Simulation summary

* NbAg$_{4}$ (No. 87): vdW-DF2 density of states within about 0.4 eV of the Fermi level 0.952 states/eV per atom
* NbV$_{3}$Au$_{4}$Al$_{4}$ (No. 12): DFT (r2SCAN) (remark: not the ground state) density of states within about 0.4 eV of the Fermi level 0.535 states/eV per atom, spin polarisation near the Fermi level 26.07 %, highest zone-centre vibration of the computed cell 336.5 cm⁻¹, largest spin moment on one atom 2.534 μB, energy of mixing from NbAuAl and VAuAl in the P63/mmc structure -6.073 meV/atom
* Mn$_{3}$PtC (No. 115), at the lattice parameters of Mn$_{3}$PtN: DFT-PBEsol density of states within about 0.4 eV of the Fermi level 0.728 states/eV per atom, highest zone-centre vibration of the computed cell 736.2 cm⁻¹, largest spin moment on one atom 2.279 μB
* germanium (Ge) (No. 166): DFT-PBEsol (remark: doubtful) density of states within about 0.4 eV of the Fermi level 0.527 states/eV per atom, highest zone-centre vibration of the computed cell 180.8 cm⁻¹
* Co$_{2}$RhNi$_{3}$Mg$_{6}$ (No. 71): vdW-DF-cx density of states within about 0.4 eV of the Fermi level 0.892 states/eV per atom
* SrRu$_{2}$SiP (No. 107): MS1 density of states within about 0.4 eV of the Fermi level 0.436 states/eV per atom
* Ra$_{2}$PdO$_{3}$ (No. 71): GAM density of states within about 0.4 eV of the Fermi level 0.362 states/eV per atom
* LaZnAl (No. 44): hybrid DFT (HSE06) density of states within about 0.4 eV of the Fermi level 0.429 states/eV per atom